Compound & Space group & Case & Functional & Remark & Result \\
\hline
gaseous IrH(chd) & - & name: (1,3-cyclohexadiene)hydridoiridium & binary-encounter-Bethe (BEB) theory on Hartree-Fock orbitals with an ωB97M-V threshold & not checked against measurements & total electron-impact ionization cross section at 8 eV 0.0598 Å² \\
amorphous multicomponent oxide with In, Ga and Zn cations in a mole ratio of 10:1:1 & - & In atom (bonded to 5 O; 3.57 Å from the defect) at an O vacancy (charge +2; the missing O was bonded to 2 In and 1 Zn; nearest metals In at 2.4 Å, Zn at 2.5 Å, In at 2.6 Å, In at 3.3 Å and In at 3.6 Å) & r²SCAN & such values missed their lab check, which had only other elements; a learned potential made the glass; the structure isn't a minimum in HSE06; includes a lasting rearrangement of the glass & quadrupole coupling C_Q of ¹¹⁵In -245 MHz; field-gradient asymmetry η 0.27 \\
H at an interstitial site in amorphous In-Hf oxide (In:Hf = 5:1 at. ratio) & - & 155-atom sample no. 4 & DD-PBE0 + transition-state theory with r²SCAN prefactors & a learned potential made the glass; the activation energy is too high, to judge by measurements on In-Ga-Zn oxides & activation energy of the defect's diffusivity (charge +1, 100 to 400 °C) 1.28 eV; log10 of the diffusivity's Arrhenius prefactor in cm²/s (charge +1, 100 to 400 °C) -1.1 \\
CoCl2(10-14) with one added CoCl2 unit & - & added Co atom (originally bonded to 4 Cl) carrying 1 Br (the surface has 1 Cl fewer), 1.49 nm² cell & r²SCAN+rVV10 & - & Bader charge of the Co atom 1.10 e; outward displacement of the Co atom 0.02 Å; length of the Co atom's shortest bond to the surface 2.26 Å; number of the Co atom's remaining bonds to the surface 3 \\
amorphous multicomponent oxide with In, Ga and Zn cations in a mole ratio of 2:1:2 & - & O atom (bonded to 1 Ga and 3 Zn; 3.07 Å from the defect) at an O vacancy (charge +2; the missing O was bonded to 1 In and 3 Zn; nearest metals Zn at 1.9 Å, Zn at 2.4 Å, Zn at 2.4 Å, In at 2.6 Å and Zn at 3.1 Å) & r²SCAN & such values missed their lab check; a learned potential made the glass; the sign means little, as η is near 1 & quadrupole coupling C_Q of ¹⁷O 2.77 MHz; field-gradient asymmetry η 0.93 \\
AlOF in amorphous form & - & ligand transfer F* + B(CH3)3 → CH3* + BF(CH3)2, which hands CH3 to a top Al atom (originally bonded to 4 F and 2 O), 1.39 nm² cell & rev-vdW-DF2//r²SCAN+rVV10 & not checked against measurements; one site of one small amorphous model; the starting site has a lower form & adsorption energy before reaction (negative if bound) -0.30 eV; reaction energy (from the separated reactants to the separated products) 0.71 eV; reaction energy (from the separated reactants to the adsorbed products, before desorption) 1.00 eV \\
baddeleyite (ZrO$_2$) & - & technetium at the zirconium position, charge -3, spin 1, about C1 symmetry, nucleus: Zr with 7 O at 2.13 to 2.30 Å and 1 Tc at 2.71 Å, 2.71 Å from the atom with the most spin & HSE & hardly checked against measurements for such a metal; this charge is never the stable one; the ground state is unsure; the isotropic part lacks core polarization & axial ⁹¹Zr hyperfine coupling b (A∥ = a + 2b) 1.73 MHz \\
dissociation of adsorbed SiH$_2$I$_2$ into SiHI$_2$* and H* on Si-terminated NiSi$_2$(111) bearing 7.8 CO per nm² & - & 1.15 nm² cell & r²SCAN+rVV10//rev-vdW-DF2 & the same calculation in rev-vdW-DF2 missed its lab check on clean surfaces' barriers; the layer has a lower arrangement that the search missed; the surface itself rearranges; counts from the reactant's rearranged layer; the top may be too high, as its layer is in a higher form than the reactant's; the layer is metastable; it binds differently on the clean surface & energy of the transition state less that on the clean surface, both relative to the gas 0.29 eV \\
gaseous CoEt(CO)4 & - & name: tetracarbonyl(ethyl)cobalt & ωB97M-V//ωB97X-D3(BJ) & not checked against measurements; the double hybrid and the other functionals disagree & vertical ionization energy 8.14 eV; adiabatic ionization energy 7.23 eV; adiabatic electron affinity (the anion is rearranged) 1.02 eV \\
rutile SnO$_2$ & P4$_2$/mnm, No. 136 & magnesium at the tin position, charge -1, 1 unpaired electron, no free-carrier scattering, 1e20 defects/cm³ & PBEsol (partly with r²SCAN force constants) + T-matrix and Boltzmann transport & the same calculation in r2SCAN missed its lab check on dopants that give free carriers; the defect's scattering is probably a little low; leaves out scattering by the defect's spin or reorientation; the change in the bonds probably reaches beyond the atoms calculated; sensitive to a small gap between the defect's levels & lattice thermal conductivity at 300 K (perpendicular to c) 23.9 W/(m K); lattice thermal conductivity at 300 K (along c) 32.6 W/(m K) \\
hexagonal La$_2$O$_3$ & - & chromium at the lanthanum position, net spin 3 μB at charge 0 and 4 μB at charge -1 & DD-r²SCAN & such values missed their lab check & vertical emission energy if radiative (electron capture at charge 0) 0.64 eV; vertical photoionization energy (electron release from charge -1) 4.41 eV \\
CH$_3$NH* → CH$_3$N* + H* on Al/Cu-terminated θ-CuAl$_2$(101) & - & - & optB88-vdW//rev-vdW-DF2 & the same calculation in rev-vdW-DF2 missed its lab check & activation barrier from the adsorbed reactant 1.34 eV \\
clean Ru(0001) & - & band of the symmetric C-H stretch of CH2 bonded to C and Zn (one mode per cell) at the reacting site after the step ZnEt2 → ZnEt* + Et*, 1.0 nm² cell & GGA-PBEsol & the product may have lower forms & mean length of the stretching bonds 1.105 Å \\
Zn$_2$SnO$_4$ (P$_{4122}$) with Sb replacing 6.25% of the Zn atoms, i.e. 1.5×10²¹ Sb atoms per cm³ & - & periodic array of neutral dopants, site beside 4 O, at the undoped r2SCAN lattice, site symmetry 2, no spin-orbit coupling & HSE06 on r²SCAN geometries & not checked against measurements; one dopant per cell can't show mixed charge states & number of free electrons per dopant 1 \\
β-Si3N4(0001) with 6.0 NH2 and 6.0 NH per nm² & - & C atom (in a molecule with no bond to the surface; bonded to 2 H, N and C; C-N 1.46 Å, C-C 1.52 Å) of intact adsorbed Ta(NtBu)(NEt2)3, coverage 0.67 per nm² & PBEsol ΔSCF on r²SCAN+rVV10 geometries & not checked against measurements & core-level C 1s binding-energy shift (relative to C bonded to 2 H, N and C in gaseous Ta(NtBu)(NEt2)3, a mean over 6 such atoms) -1.43 eV \\
van der Waals bilayer of MoSSe in AbA BcB registry with the Se sides of its two Se-Mo-S layers facing each other & - & at -4% biaxial strain, sites lettered from the bottom, anions in capitals & rev-vdW-DF2 & not checked against measurements & electrostatic potential step (vacuum above minus below) -22.9 mV; interlayer shear mode of rigid layers 17.4 cm-1; interlayer breathing mode of rigid layers 31.4 cm-1; splitting of the top two valence bands at K 29 meV; mean electrostatic potential at the upper layer's atoms minus the lower's -19.4 mV \\